Compound	Symmetry	Method	Remark	Result
ordered Cd0.5Zn0.5Te	Pmn21	PBEsol+D3	doubtful: it includes the strain energy of another functional's geometry	energy relative to the I-42d ordering 4.149 meV atom⁻¹
Fe3In	Pm-3n	r2SCAN+rVV10	-	magnetic moment 1.98 μ_B/atom